With DFT-r2SCAN, we obtain for Ga$_{5}$PBi$_{3}$Sb (space group Imm2, no. 44) a calculated band gap of 0.00 eV. With DFT-PBEsol, we obtain for LaInGe (space group C2/m, no. 12) a lowest optical phonon at the zone centre (negative if imaginary) of 67.46 cm⁻¹, an electron-phonon coupling constant λ of 0.462 and an electrons' mean free path at 300 K of 5.892 nm.